crystal  system  theory  distance between the B and Cl atoms that become bonded in the reaction [Å]  Mayer bond order of the B–Cl bond formed in the reaction
intermediate in the gas-phase exchange of ligands between SnCl2 and BBr3 to give SnBrCl and BBr2Cl  singlet, with both the old and the new bonds  ωB97X-D3(BJ)  1.90  0.93